Crystal & Space group & System & Method & Result & expt. \\
\hline
C15 NbCr2 & Fd-3m & +2.4% uniaxial strain along [110], other dimensions held & GGA-PBEsol & lowest optical phonon at the zone centre (negative if imaginary) 183.5 cm⁻¹ & - \\
tetragonal Ba₂Ca₆La₃Sr & #107 & - & CHGNet 0.3.0 (machine-learned potential) & lowest optical phonon at the zone centre (negative if imaginary) 33.73 cm⁻¹ & - \\
tetragonal N₃Ta₄ & #139 & +2.4% [001] uniaxial strain & r²SCAN & lowest optical phonon at the zone centre (negative if imaginary) -35.56 cm⁻¹ & - \\
cubic AuMg₃N & #221 & - & HSE & lowest optical phonon at the zone centre (negative if imaginary) 117.9 cm⁻¹ & - \\
trigonal InSiTe₃ & #162 & +0.8% (0001) biaxial strain & r2SCAN+D3(BJ) & lowest optical phonon at the zone centre (negative if imaginary) 37.25 cm⁻¹ & - \\
tetragonal Al₂KNaSi₂ & #99 & - & MACE-MPA-0 (machine-learned potential) & lowest optical phonon at the zone centre (negative if imaginary) 105.7 cm⁻¹ & - \\
rhombohedral Ge₃Si & #160 & +3% biaxial strain in (0001), no Poisson relaxation & Tersoff (force field) & lowest optical phonon at the zone centre (negative if imaginary) 76.51 cm⁻¹ & - \\
rocksaline MgMoN₂ & - & +4.5% biaxial strain in (101̄0), no Poisson relaxation & vdW-DF3-opt1 & lowest optical phonon at the zone centre (negative if imaginary) 93.92 cm⁻¹ & - \\
cubic Ba₂AlTaO₆ (barium aluminum tantalate) & #225 & - & r2SCAN+D3(BJ) & lowest optical phonon at the zone centre (negative if imaginary) 142.7 cm⁻¹; mean electronic relative permittivity 4.318; long-wavelength refractive index (mean over directions) 2.078; birefringence (extraordinary less ordinary index) 0.000 & - \\
BaAg2TiF8 & P2/m & - & GGA-PBEsol & lowest optical phonon at the zone centre (negative if imaginary) 38.91 cm⁻¹; mean electronic relative permittivity 3.014; long-wavelength refractive index (mean over directions) 1.736 & - \\
tetragonal AsCl₅Fr₂ & #107 & -0.75% (001) biaxial strain & GGA-PBEsol & lowest optical phonon at the zone centre (negative if imaginary) 29.72 cm⁻¹; mean electronic relative permittivity 3.023; long-wavelength refractive index (mean over directions) 1.739; birefringence (extraordinary less ordinary index) -0.124 & - \\
trigonal Ag₂Al₆Cu & #164 & - & PET-OMAD-S (machine-learned potential) & lowest optical phonon at the zone centre (negative if imaginary) 64.02 cm⁻¹ & - \\
delafossite copper(I) aluminate & #166 & - & r²SCAN & lowest optical phonon at the zone centre (negative if imaginary) 155.0 cm⁻¹; mean lattice thermal conductivity at 300 K 66.92 W/(m K); lattice thermal conductivity across the c axis at 300 K 59.95 W/(m K); lattice thermal conductivity along the c axis at 300 K 80.86 W/(m K); mean lattice thermal conductivity at 300 K with a single isotope of each element 67.92 W/(m K) & thermal conductivity 3.5 W/(m K) (delafossite, 298 K), thermal conductivity 3.5 W/(m K) (delafossite, 298 K, bulk material) \\
CsLaO2 & P63/mmc & - & HSE & lowest optical phonon at the zone centre (negative if imaginary) 31.96 cm⁻¹ & - \\
rhombohedral InGaZnO₄ (IGZO) & #160 & +0.75% [11̄00] uniaxial strain & GGA-PBEsol & lowest optical phonon at the zone centre (negative if imaginary) 86.56 cm⁻¹ & - \\
InAl4P5 & Imm2 & - & GGA-PBEsol & lowest optical phonon at the zone centre (negative if imaginary) 71.78 cm⁻¹; mean electronic relative permittivity 8.775; long-wavelength refractive index (mean over directions) 2.962 & - \\
cubic CdCuSi & #216 & - & GGA-PBEsol & lowest optical phonon at the zone centre (negative if imaginary) 108.8 cm⁻¹; electron-phonon coupling constant λ 0.423; electrons' mean free path at 300 K 10.78 nm & - \\
monoclinic Ba₂H₇Tc & #8 & - & r²SCAN & lowest optical phonon at the zone centre (negative if imaginary) 46.90 cm⁻¹; mean electronic relative permittivity 4.103; long-wavelength refractive index (mean over directions) 2.026 & - \\
monoclinic AuPd₄ & #12 & - & PET-OMat-S (machine-learned potential) & lowest optical phonon at the zone centre (negative if imaginary) 43.81 cm⁻¹ & - \\
orthorhombic GeSi₄Sn₃ & #25 & at p = 0.5 GPa & GFN1-xTB (tight binding) & lowest optical phonon at the zone centre (negative if imaginary) 33.98 cm⁻¹ & - \\
orthorhombic Al₃AsP₂ & #31 & - & GGA-PBEsol & lowest optical phonon at the zone centre (negative if imaginary) 77.66 cm⁻¹ & - \\
tetragonal InSr₄Zn & #123 & - & HSE & lowest optical phonon at the zone centre (negative if imaginary) 34.49 cm⁻¹ & - \\
β-cobalt aluminide & - & +3% shear deformation between [001] and [110] & HSE & lowest optical phonon at the zone centre (negative if imaginary) 319.3 cm⁻¹ & - \\
trigonal Cd₄Se₅TeZn₂ & #156 & at p = 1.5 GPa & r²SCAN & lowest optical phonon at the zone centre (negative if imaginary) 20.44 cm⁻¹ & - \\